Simulation summary

crystal  symmetry  case  functional  result
Ba₂CaTi₃O₉ (barium calcium titanium oxide)  Cmmm  +1.2% shear strain between [001] and [100]  PBEsol  strain energy 0.605 meV atom⁻¹; σ_shear 1.375 GPa
ordered ZnS₀.₅Se₀.₅  P3m1  -1% uniaxial strain along [0001]  MACE-MPA-0 (machine-learned potential)  strain energy 0.732 meV atom⁻¹; stress along the uniaxial loading direction (positive for tension) -1.052 GPa
LiH  Fm-3m  +2% biaxial strain in the (001) plane  MACE-MPA-0 (machine-learned potential)  strain energy 1.787 meV atom⁻¹; mean in-plane stress σ_∥ (positive = tensile) 1.713 GPa
Al3PAs2  Imm2  +1% uniaxial strain along [100]  PET-OMat-S (machine-learned potential)  strain energy 0.807 meV atom⁻¹; stress along the uniaxial loading direction (positive for tension) 1.103 GPa
GaAlAs2  Cm  +0.75% uniaxial strain along [100]  GFN1-xTB (tight binding)  strain energy 0.360 meV atom⁻¹; stress along the uniaxial loading direction (positive for tension) 0.683 GPa
Ti₃Bi intermetallic  P6₃/mmc  -2% biaxial strain in the (0001) plane  PET-OMAD-S (machine-learned potential)  strain energy 8.296 meV atom⁻¹; mean in-plane stress σ_∥ (positive = tensile) -3.936 GPa
Ta3Nb3V2N8  P3m1  -2% uniaxial strain along [11-20]  MACE-MPA-0 (machine-learned potential)  strain energy 5.988 meV atom⁻¹; stress along the uniaxial loading direction (positive for tension) -9.279 GPa
ordered MoSe₀.₇₅Te₁.₂₅  P3m1  +1.12% shear strain between [1-100] and [0001]  rev-vdW-DF2  strain energy 0.181 meV atom⁻¹; σ_shear 0.196 GPa
TiTaWCo₉ intermetallic  P3m1  +2.4% uniaxial strain along [0001], other dimensions held  PET-OMat-S (machine-learned potential)  strain energy 8.887 meV atom⁻¹; stress along the uniaxial loading direction (positive for tension) 9.656 GPa
Sc₆InN₇ (scandium indium nitride)  R3̄m  -1% biaxial strain in the (0001) plane  PBEsol  strain energy 3.671 meV atom⁻¹; mean in-plane stress σ_∥ (positive = tensile) -4.988 GPa
Pb6S3SeTe2  C2/m  -0.5% biaxial strain in the (100) plane  PET-OMAD-S (machine-learned potential)  strain energy 0.387 meV atom⁻¹; mean in-plane stress σ_∥ (positive = tensile) -0.438 GPa
delta-Ni₃Ta  -  +1% uniaxial strain along [001]  EAM (force field)  strain energy 0.682 meV atom⁻¹; stress along the uniaxial loading direction (positive for tension) 1.799 GPa
MgScPtSi  P63mc  -4.5% uniaxial strain along [1-100]  PET-MAD-S 1.6 (machine-learned potential)  strain energy 18.68 meV atom⁻¹; stress along the uniaxial loading direction (positive for tension) -7.881 GPa
Pb₃SnSe₄ (lead tin selenide)  P4/mmm  +2.4% uniaxial strain along [110]  PBE  strain energy 5.304 meV atom⁻¹; stress along the uniaxial loading direction (positive for tension) 2.337 GPa
ordered Cd₀.₅Zn₀.₅S₀.₅Se₀.₅  Cm  -1.5% biaxial strain in the (010) plane  Stillinger-Weber (force field)  strain energy 4.419 meV atom⁻¹; mean in-plane stress σ_∥ (positive = tensile) -2.005 GPa
GeSi₆C  Pm  +2.4% uniaxial strain along [010], other dimensions held  MACE-MPA-0 (machine-learned potential)  strain energy 3.419 meV atom⁻¹; stress along the uniaxial loading direction (positive for tension) 2.577 GPa